HSE06 hybrid DFT run on wurtzite beryllium monoxide, arsenic replacing oxygen (As_O) finished: distance from the As atom to its nearest neighbour, Be (charge +1) = 2.03 Å, displacement of the As atom from the lattice site (charge +1) = 0.07 Å, distance from the As atom to its nearest neighbour, Be (charge 0) = 2.00 Å, displacement of the As atom from the lattice site (charge 0) = 0.07 Å, distance from the As atom to its nearest neighbour, Be (charge -1) = 1.96 Å, displacement of the As atom from the lattice site (charge -1) = 0.01 Å